Simulation summary

Task: estimate the r²SCAN result for Al(IO3)3 (P63) (remark: without LO-TO splitting).
Answer: top optical phonon 841 cm⁻¹

Q: What does r²SCAN give for Ti4ON3 (Pm-3m) (remark: without LO-TO splitting)?
A: The top optical phonon is 558 cm⁻¹.

Q: What does r2SCAN+rVV10 give for Hg3CdS4 (Pmn21) (remark: without LO-TO splitting)?
A: The top optical phonon is 294 cm⁻¹.

Task: estimate the r²SCAN result for LaCrGe3 (P63/mmc) (remark: without LO-TO splitting).
Answer: top optical phonon 275 cm⁻¹

Task: estimate the r²SCAN result for Sr4GeN4 (P21/c) (remark: without LO-TO splitting).
Answer: top optical phonon 627 cm⁻¹

Q: What does r²SCAN give for Mg6Bi2PN (Fm-3m) (remark: has imaginary modes; without LO-TO splitting)?
A: The top optical phonon is 487 cm⁻¹.

Q: What does r²SCAN give for Ba3ZnIrO6 (C2/c) (remark: without LO-TO splitting)?
A: The top optical phonon is 622 cm⁻¹.

Q: What does r²SCAN give for Mn2GaCr3Se8 (R-3m) (remark: without LO-TO splitting)?
A: The top optical phonon is 283 cm⁻¹.

Q: What does r2SCAN+rVV10 give for WMo3Te4S4 (P-6m2) (remark: without LO-TO splitting)?
A: The top optical phonon is 438 cm⁻¹.

Task: estimate the r²SCAN result for Li5NCl2 (R-3m) (remark: without LO-TO splitting).
Answer: top optical phonon 666 cm⁻¹

Q: What does r²SCAN give for orthorhombic perovskite NdRhO3 (remark: without LO-TO splitting)?
A: The top optical phonon is 616 cm⁻¹.

Q: What does r²SCAN give for ZnAlON (Pmc21) (remark: without LO-TO splitting)?
A: The top optical phonon is 779 cm⁻¹.

Q: What does r²SCAN give for CsSmO2 (P63/mmc) (remark: without LO-TO splitting)?
A: The top optical phonon is 461 cm⁻¹.

Q: What does r²SCAN give for BaB4S7 (Pmn21) (remark: without LO-TO splitting)?
A: The top optical phonon is 784 cm⁻¹.

Q: What does r2SCAN+rVV10 give for ZrSiTe (P4/nmm) (remark: without LO-TO splitting)?
A: The top optical phonon is 336 cm⁻¹.

Task: estimate the r2SCAN+rVV10 result for Cs3SbS3 (P213) (remark: without LO-TO splitting).
Answer: top optical phonon 340 cm⁻¹